Calculated properties

CsRbSe (P4/nmm), (100) surface, 5.7 Å film; HSE06@PBE; ionisation energy 3.62 eV
TiCoSi (Pnma), (100) face, 9.1-Å-thick slab; DFT (PBEsol); calculated E_g 0.00 eV
tetragonal γ-lithium aluminate, (001) face, 6.3-Å-thick slab; HSE06@PBE; calculated E_g 5.53 eV
ordered Hf0.5Ti0.5SeTe (P2/m), freestanding sheet, 1 ML; PBE+D3(BJ) (remark: doubtful: the k-mesh, or the interpolation on it, may be too coarse); DOS within ~0.2 eV of E_F 0.263 states/eV per atom